ωB97M-V//ωB97X-D3(BJ) run on dissociative ionization of gaseous MoO₂Cl into MoOCl + O⁺ + 2 e⁻ by electron impact (remark: not checked against measurements) finished: thermochemical threshold energy at 0 K = 19.83 eV
HSE06 hybrid DFT run on m-ZrO₂, iron incorporated on the zirconium sublattice, charge -1, spin 5/2, about C1 symmetry, nucleus: O with 2 Zr at 2.03 to 2.04 Å and 1 Fe at 2.05 Å, 2.05 Å from the atom with the most spin finished: principal ¹⁷O hyperfine value (smallest in size) = -7.11 MHz, principal ¹⁷O hyperfine value (middle in size) = -8.39 MHz, principal ¹⁷O hyperfine value (largest in size) = -18.4 MHz, core-polarization part of the isotropic ¹⁷O hyperfine coupling = 3.29 MHz
LAK on r2SCAN geometries run on In₂O₃:Nb (Ia-3, 6.25% of In sites, [Nb] = 1.9×10²¹ cm⁻³), periodic array of neutral dopants, site beside 6 O, at the undoped r2SCAN lattice, site symmetry 2, no spin-orbit coupling (remark: the same calculation in HSE06 missed its lab check; another form is close in energy, and other methods may prefer it) finished: theoretical change in the band gap on doping (between the host-like band edges) = 0.224 eV
B2GP-PLYP-D3(BJ)//ωB97X-D3(BJ) run on gaseous ZnMe(OAc), name: (acetato)(methyl)zinc (remark: not checked against measurements) finished: vertical ionization energy = 10.24 eV, adiabatic ionization energy = 9.55 eV
harmonic transition-state theory on rev-vdW-DF2 run on reaction CH₃C(O)O* + O* → CH₂C(O)O* + OH* on the Ru(0001) surface (remark: this method missed its lab check on barriers; the barrier may be too low, as DFT didn't follow the whole path) finished: log10 of the forward rate constant in s⁻¹ (200 °C, per site at unit coverages) = -7.0, log10 of the forward rate constant in s⁻¹ (300 °C, per site at unit coverages) = -3.6, log10 of the forward rate constant in s⁻¹ (400 °C, per site at unit coverages) = -1.1, log10 of the backward rate constant in s⁻¹ (300 °C, per site at unit coverages) = 3.8
HSE06-D3(BJ)//r2SCAN+rVV10 with a ωB97M-V cluster correction run on H-terminated Si(001)-(2×1) except at the reaction site, reaction Ge2H6(g) → GeH3* + GeH3* (dissociative adsorption; GeH3 goes to the Ga atom and GeH3 to the Si atom) at the two atoms of one dimer (bare Si and bare Ga), 2.36 nm² cell (remark: r2SCAN+rVV10 missed its lab check on barriers) finished: activation barrier (from the adsorbed state) = 0.86 eV, transition-state energy (relative to the separated reactants) = 0.22 eV, reverse barrier = 1.32 eV, overall barrier (largest rise from any state to a later one) = 0.86 eV
HSE06 hybrid DFT run on O vacancy near the interface of SiO₂ on the polar faces of 4H-SiC, 5.0 Å into the amorphous SiO2 from interface 1, the Si face, (0001), of 4H-SiC against SiO2, at a site bonded to 2 Si (remark: one site in one model; one charge is only metastable; this method missed its lab check; includes rebonding) finished: vertical level above valence band of 4H-SiC (charge +1 to 0) = 1.76 eV, relaxation energy after the vertical transition (charge +1 to 0) = 2.39 eV, mass-weighted displacement ΔQ between the charge states (+1/0) = 4.2 amu^½ Å
PBE0-D3(BJ)//ωB97X-D3(BJ) run on gas-phase abstraction Ir(EtCp)(chd) + OH → Ir(cyclo[C(CH2CH2)CHCHCHCH])(chd) + H2O, chd: 1,3-cyclohexadiene (remark: the same calculation in ωB97M-V missed its lab check on transition metals' reaction enthalpies) finished: reaction enthalpy at 298 K = -69.7 kJ/mol